First-principles data

compound  system  theory  remark  result
amorphous SiO2 with 4.1 OH per nm²  C atom (in a molecule with no bond to the surface; bonded to 3 H and C; 2.9 Å above the adsorbate-free surface's top heavy atom) of intact adsorbed (3-aminopropyl)triethoxysilane, coverage 0.69 per nm²  r2SCAN ΔSCF on r2SCAN+rVV10 geometries  not checked against measurements; one small patch, and a learned potential made the glass; the surface is metastable, as it has a lower form  core-level C 1s binding-energy shift (relative to C bonded to 3 H and C in gaseous APTES) 0.86 eV; initial-state part of the C 1s shift (relative to C bonded to 3 H and C in gaseous APTES) 1.34 eV
hydroxylated monoclinic ZrO2(-111), with 4.5 bridging OH per nm²  C atom (bonded to H, 2 C and Hf; one of 8 alike) of intact adsorbed Hf(MeCp)2Me(OMe), coverage 0.75 per nm²  r2SCAN ΔSCF on r2SCAN+rVV10 geometries  not checked against measurements  core-level C 1s binding-energy shift (relative to C bonded to H, 2 C and Hf in gaseous Hf(MeCp)2Me(OMe), a mean over 8 such atoms) -0.67 eV; initial-state part of the C 1s shift (relative to C bonded to H, 2 C and Hf in gaseous Hf(MeCp)2Me(OMe), a mean over 8 such atoms) 0.30 eV; final-state (screening) part of the C 1s shift (relative to C bonded to H, 2 C and Hf in gaseous Hf(MeCp)2Me(OMe), a mean over 8 such atoms) -0.97 eV
hydroxyl-covered (0001) face of alpha-Al2O3 bearing 15.3 bridged OH groups per square nanometre  C atom (in a molecule with no bond to the surface; bonded to O and Ru; one of 3 alike) of intact adsorbed tricarbonyl(2,3-dimethylbutadiene)ruthenium, adsorbed at a surface density of 0.73 × 10¹⁴ per cm²  HSE06 ΔSCF on r2SCAN+rVV10 geometries  not checked against measurements  core-level C 1s binding-energy shift (relative to C bonded to O and Ru in gaseous Ru(dmbd)(CO)3) -1.21 eV
adsorbate-free W (110) facet  C atom (bonded to 2 H, C and Zn, and to W of the surface) of intact adsorbed ZnEt2, adsorbed at a surface density of 0.88 × 10¹⁴ per cm²  r2SCAN ΔSCF on r2SCAN+rVV10 geometries  not checked against measurements; at best metastable, as a reacted form is lower  core-level C 1s binding-energy shift (relative to C bonded to 2 H, C and Zn in gaseous ZnEt2, after adding the adsorbate-free surface's work function) -0.81 eV; initial-state part of the C 1s shift (relative to C bonded to 2 H, C and Zn in gaseous ZnEt2, after adding the adsorbate-free surface's work function) 1.82 eV; final-state (screening) part of the C 1s shift (relative to C bonded to 2 H, C and Zn in gaseous ZnEt2, after adding the adsorbate-free surface's work function) -2.63 eV
adsorbate-free Co (0001) facet  C atom (bonded to 2 H, N and C; one of 3 alike) of intact adsorbed NEt3, adsorbed at a surface density of 1.19 × 10¹⁴ per cm²  PBEsol ΔSCF on r2SCAN+rVV10 geometries  not checked against measurements; the hole is probably overscreened in this small cell  core-level C 1s binding-energy shift (relative to C bonded to 2 H, N and C in gaseous NEt3, after adding the adsorbate-free surface's work function) -0.16 eV
hydroxyl-covered anatase TiO2(001) with a terminal OH density of 4.7 × 10¹⁴ cm⁻²  C atom (bonded to H and 2 C; one of 5 alike) of intact adsorbed aniline, adsorbed at a surface density of 0.78 × 10¹⁴ per cm²  PBEsol ΔSCF on r2SCAN+rVV10 geometries  not checked against measurements; the real surface's full reconstruction is left out  C 1s core-level shift (CLS) vs. C bonded to H and 2 C in gas-phase aniline, averaged over 5 such atoms -0.06 eV
bare β-Si3N4(0001)  C atom (bonded to 3 H and N; C-N 1.50 Å) of intact adsorbed Sn(NMe2)4, coverage 0.67 per nm²  r2SCAN ΔSCF on r2SCAN+rVV10 geometries  not checked against measurements; the surface is metastable, as it has a lower form  C 1s binding energy shift with respect to C bound to 3 H and one N in gas-phase TDMASn -0.42 eV; C 1s XPS binding energy shift due to initial-state effects, relative to C attached to 3 H and N in tetrakis(dimethylamino)tin (TDMASn) vapor 0.84 eV; final-state contribution to the C 1s core-level shift vs. C bonded to 3 H and N in gas-phase Sn(NMe2)4 -1.26 eV
fluorinated (001) surface of monoclinic HfO2 with a bridging F coverage of 7.6 nm⁻²  C atom (in C4F5; bonded to 2 C, and to O of the surface) of reacted hexafluorobutadiene (split into C4F5 (on Hf and O) and F (on Hf)), adsorbed at a surface density of 0.95 × 10¹⁴ per cm²  HSE06 ΔSCF on r2SCAN+rVV10 geometries  not checked against measurements; one of several forms of this termination; the surface is metastable, as it has a lower form; other products may be lower  C 1s CLS vs. gaseous C4F6 (C bonded to 2 C and F) -1.46 eV
am-InGaZnO4 with a surface OH concentration of 6.9 per nm²  C atom (bonded to 3 H and N; one of 2 alike) of intact adsorbed (3-dimethylaminopropyl)dimethylindium, adsorbed at a surface density of 0.86 × 10¹⁴ per cm²  r2SCAN ΔSCF on r2SCAN+rVV10 geometries  not checked against measurements; one small patch, and a learned potential made the glass; the surface is metastable, as it has a lower form; partly dissociated, with a bond stretched by over 18%; a bond of the surface opens  core-level C 1s binding-energy shift (relative to C bonded to 3 H and N in gaseous InMe2(dmp)) -1.23 eV; initial-state part of the C 1s shift (relative to C bonded to 3 H and N in gaseous InMe2(dmp)) -0.11 eV; final-state (screening) part of the C 1s shift (relative to C bonded to 3 H and N in gaseous InMe2(dmp)) -1.12 eV
adsorbate-free Ru (0001) facet  C atom (in C6H18HfN3; bonded to 3 H and N; C-N 1.44 Å) of the adsorbed product of the step Hf(NMe2)4 → Hf(NMe2)3* + NMe2*, adsorbed at a surface density of 0.99 × 10¹⁴ per cm²  RPBE ΔSCF on r2SCAN+rVV10 geometries  not checked against measurements; the product may have lower forms; the hole is probably overscreened in this small cell; a charge-transfer final state, so the main line may lie higher  core-level C 1s binding-energy shift (relative to C bonded to 3 H and N in gaseous Hf(NMe2)4, a mean over 8 such atoms, after adding the adsorbate-free surface's work function) -0.28 eV
TiN(111) with NH adsorbed at 100% of the lattice positions that the next N atoms would occupy  C atom (in C4H10AlO; bonded to 3 H and Al) of the adsorbed product of the step N-H* + AlMe2(OiPr) → N-AlMe(OiPr)* + CH4, adsorbed at a surface density of 1.08 × 10¹⁴ per cm²  RPBE ΔSCF on r2SCAN+rVV10 geometries  not checked against measurements; an idealized termination; the product may have lower forms; the hole is probably overscreened in this small cell  C 1s CLS (reference: C bonded to 3 H and Al in gas-phase Al(CH3)2(OiPr), work function φ of the adsorbate-free surface added) -2.99 eV
adsorbate-free Ir (111) facet  C atom (bonded to 3 H and O; one of 4 alike) of intact adsorbed Ti(OMe)4, adsorbed at a surface density of 0.98 × 10¹⁴ per cm²  RPBE ΔSCF on r2SCAN+rVV10 geometries  not checked against measurements  core-level C 1s binding-energy shift (relative to C bonded to 3 H and O in gaseous Ti(OMe)4, after adding the adsorbate-free surface's work function) -0.51 eV